Calculated properties

rhombohedral In2B3AsBi4 (R3m) by r2SCAN meta-GGA -> density 7.867 g/cm³, mean distance to the nearest neighbour 2.443 Å, lattice constant a 3.541 Å, lattice constant c 68.39 Å, mean distance from the B site to its 4 nearest neighbours 2.280 Å
rhombohedral Mo2TaN3 (R32) by r2SCAN meta-GGA -> density 11.12 g/cm³, mean distance to the nearest neighbour 2.188 Å, lattice constant a 5.015 Å, lattice constant c 8.531 Å, mean distance from Mo to its 6 nearest neighbours 2.199 Å, mean distance from Ta to its 6 nearest neighbours 2.186 Å
Rb2SnCd2Te4 (C2/m) by r2SCAN meta-GGA -> density 5.124 g/cm³, mean distance to the nearest neighbour 3.067 Å, lattice constant a 17.25 Å, lattice constant b 4.661 Å, lattice constant c 8.753 Å, β of the conventional cell 109.3 °
tetragonal MoNb7W4 (I4/mmm) by GGA-PBEsol -> density 12.36 g/cm³, mean distance to the nearest neighbour 2.775 Å, lattice constant a 4.540 Å, lattice constant c 19.32 Å, mean distance from the W site to its 8 nearest neighbours 2.778 Å